Calculated properties

[PBEsol] trimethylsilylated α-cristobalite SiO2(101) (2.4 OSiMe3/nm², 2.4 OH/nm²), band of the bend of OH bonded to Si (mixed with the Si-O stretch of OH bonded to Si; motion of the slab's own bonds; one mode per cell) at the reacting site before the step O-H* + SiMe3(NMe2) → O-SiMe3* + HNMe2, 1.6 nm² cell (remark: not checked against measurements; one of several forms of this termination; less sure, as it couples to atoms that were held; rough, from few k-points): IR band intensity per simulation cell (sum over both field directions parallel to the surface) = 42 km/mol